Calculated properties

Na2LiMoO3F3 in R3; PBEsol0; theoretical band-gap energy: 6.42 eV
AlB2-type hafnium diboride in #191, (11-20) slab, 10.9 Å thick; DFT (LDA); theoretical band-gap energy: 0.00 eV [experiment: bulk HfB2 (P6/mmm): band gap 0 eV (a metal, no gap)]
Fe4NbP4Zr3 in #6; DFT (r2SCAN); theoretical band-gap energy: 0.00 eV
CuIr in #12, (010) slab, 8.0 Å thick; hybrid DFT (HSE06); theoretical band-gap energy: 0.00 eV
MgCu3Zn2 in P63/mmc, (10-10) surface, 3.6 Å film; hybrid DFT (HSE06); theoretical band-gap energy: 0.00 eV
ordered Nb2W0.5Mo2.5 in #123, (110) slab, 6.8 Å thick; DFT (LDA); theoretical band-gap energy: 0.00 eV
Ga3Nb5, (101) thin film, thickness: approx. 11 Å; hybrid DFT (HSE06); theoretical band-gap energy: 0.00 eV
ordered Y2Si0.75Ge1.25O7 in #1; hybrid DFT (HSE06); theoretical band-gap energy: 6.14 eV
CsGaP in #71, (100) slab, 3.8 Å thick; r2SCAN+D3(BJ)-ATM+SOC; theoretical band-gap energy: 1.74 eV
Al3RhTi4 in #1; hybrid DFT (HSE06); theoretical band-gap energy: 0.00 eV
Cu2NiO3 in #59; HSEsol (remark: not the ground state; doubtful); theoretical band-gap energy: 1.32 eV
Y3NbRu4 in P4/mmm, (110) surface, 11.6 Å film; HISS; theoretical band-gap energy: 0.00 eV